Ba3RuN3 (P63/m), (0001) surface, 10.9 Å film by r2SCAN meta-GGA -> ⟨dNN⟩ 2.219 angstrom, vertical distance between the film's topmost and bottommost nuclei 8.202 angstrom, shortest interatomic distance 1.802 angstrom
Ge6SnSe8 (No. 148), nanosheet, thickness 1 layer by r2SCAN meta-GGA -> ionization energy 5.63 eV
Pt6Y2Si (No. 12) by r²SCAN+SOC (remark: doubtful: it includes the strain energy of another functional's geometry) -> formation energy -1.11 eV atom⁻¹
IrPTe(001) (No. 14), 9.1 Å slab by DFT (PBEsol) -> E_surf 1.14 J/m2
PtHfSr (No. 129), Hf-site Zr (ZrHf), substitution level 1/8 by HSEsol -> electronic density of states near the Fermi level (within about 0.4 eV) 0.709 states/eV per atom
Al2SrTe4 (No. 125), Al-site Mg (MgAl) (site 2 of 2), substitution level 1/8 by vdW-DF (remark: doubtful: it includes the strain energy of another functional's geometry) -> substitutional energy 0.25 eV
IrFe2 (No. 12) by DFT (PBEsol) (remark: doubtful: it relaxed to a cell whose proportions differ from the given one's by over 8%) -> volume 12.0 Å^3/atom
PdTiPt2SiGe (No. 99) by r2SCAN meta-GGA -> electronic density of states near the Fermi level (within about 0.4 eV) 0.617 states/eV per atom, E_mix (ref. Pt2Pd2SiGe and Pt2Ti2SiGe, both P4mm) 123.7 meV per atom